compound, space group, case, theory, remark, result
rhombohedral LiSr3Be3B3O9F4, "R3m, No. 160", "S atom occupying a F lattice site (SF) (3-fold site), 1 in 8", DSH, "doubtful: the run may have ended in a false, metastable or unconverged electronic or spin state", calculated widest gap in the density of states around EF 4.770 eV; calculated ε(lowest unoccupied) − ε(highest occupied) 0.000 eV; largest single-site spin moment (m_max) 0.485 Bohr magnetons
orthorhombic Pd5In2Ge, "Pbam, No. 55", "(100) facet, 11.2 Å film", rev-vdW-DF2, -, WF 4.57 eV
tetragonal Cu15In4, "P4/mmm, No. 123", "Pd atom occupying a Cu lattice site (PdCu) (site 4 of 6), 6.67% Pd", GGA-PBEsol, -, mean density of states in a window of roughly ±0.4 eV centred on EF 0.300 states/eV per atom
monoclinic Ba4Cu8Te3Se5, "Pm, No. 6", -, r²SCAN, -, electron band mass 0.52 m_e
SrAgIn2, Cmcm, "neutral In vacancy, 32-atom cell", optPBE-vdW, -, mean density of states in a window of roughly ±0.4 eV centred on EF 0.437 states/eV per atom
tetragonal SrCa2Au, "P4mm, No. 99", "(110) facet, 8.0 Å film", r²SCAN, -, mean NN distance 3.269 Å; slab thickness between the outermost nuclei 5.632 Å; minimum distance between any two atoms 2.951 Å
tetragonal Ti3MoNi2, "P4/mmm, No. 123", "(110) facet, 4.4 Å film", r²SCAN+rVV10, doubtful, mean density of states in a window of roughly ±0.2 eV centred on EF 1.070 states/eV per atom
triclinic CuTa2O6 (copper(II) tantalate), "P-1, No. 2", "(100) facet, 3.6 Å film", GGA-PBEsol, not the ground state, net spin moment 0.11 μB per atom
monoclinic Mo3P (trimolybdenum phosphide), "C2, No. 5", "S atom occupying a P lattice site (SP), 1 in 8", GGA-PBEsol, -, substitutional energy 0.85 eV
ZrSn3Se8, P2/m, "sheet, 1 layer", r²SCAN+D3(BJ), -, CBM depth below vacuum 5.89 eV
tetragonal SrPtCuGa2, "P4/nmm, No. 129", "Zn atom occupying a Ga lattice site (ZnGa) (5-fold site), 25% Zn", rSCAN, -, mean density of states in a window of roughly ±0.4 eV centred on EF 0.426 states/eV per atom
orthorhombic Pb2CdS3, "Immm, No. 71", "(001) facet, 18.2 Å film", MGGAC, -, CBM depth below vacuum 3.69 eV
tetragonal V3Au2, "I4/mmm, No. 139", "(110) facet, 8.6 Å film", r²SCAN, -, mean NN distance 2.513 Å; slab thickness between the outermost nuclei 6.719 Å; minimum distance between any two atoms 2.366 Å
K3CrO8, I-42m, "Rb substituting for K (12-fold site), 1 in 6", GGA-PBEsol, -, total spin moment ms of the cell 2 Bohr magnetons; largest single-site spin moment (m_max) 0.983 Bohr magnetons
MgAg2TiSe4, I-4, "(100) surface, 11.8 Å film", GGA-PBEsol, -, calculated lowest direct bandgap 1.417 eV
tetragonal YbCr2Si2, "I4/mmm, No. 139", "(100) facet, 5.6 Å film", mBEEF, doubtful, WF 3.98 eV
wurtzite-derived beryllium silicon nitride, -, "Bi atom occupying a Si lattice site (BiSi), 1 in 16", HSE06, -, calculated widest gap in the density of states around EF 2.622 eV; calculated ε(lowest unoccupied) − ε(highest occupied) 1.394 eV; total spin moment ms of the cell 1 Bohr magnetons; largest single-site spin moment (m_max) 0.196 Bohr magnetons
rhombohedral InGa3P3As, "R3m, No. 160", "(11-20) facet, 5.9 Å film", SevenNet-l3i5 (machine-learned potential), -, E_surf 0.57 J m⁻²
trigonal TaSn2SSe5, "P3m1, No. 156", "Sb atom occupying a Sn lattice site (SbSn) (next to 6 Se), 1 in 8", rVV10, -, mean density of states in a window of roughly ±0.4 eV centred on EF 0.335 states/eV per atom
Ti4TaGe3, I4/mcm, "neutral Ta vacancy, 32-atom cell", r²SCAN, -, mean outward displacement of first-shell atoms from the defect site -0.099 Å; maximum atomic displacement in the host lattice 0.183 Å
tetragonal Mg4Ag5Bi, "P4/mmm, No. 123", -, PET-OMat-S (machine-learned potential), -, modulus of rigidity (Hill average) 16.80 GPa; E_Hill 46.03 GPa; C11 70.78 GPa; C12 54.42 GPa; C13 55.58 GPa; C33 61.47 GPa
VRh8, I4/mmm, -, GGA-PBEsol, -, mean density of states in a window of roughly ±0.2 eV centred on EF 1.089 states/eV per atom; modulus of rigidity (Hill average) 166.8 GPa; E_Hill 419.7 GPa; C11 533.0 GPa; C12 119.1 GPa; C13 214.5 GPa
CrPO5, -, "S atom occupying a P lattice site (SP) in a sheet, 1 in 4", r²SCAN+rVV10, -, calculated widest gap in the density of states around EF 1.746 eV; calculated ε(lowest unoccupied) − ε(highest occupied) 0.000 eV
cubic PdSnS, "P213, No. 198", -, GW (G0W0 from r²SCAN), -, calculated lowest direct bandgap 0.904 eV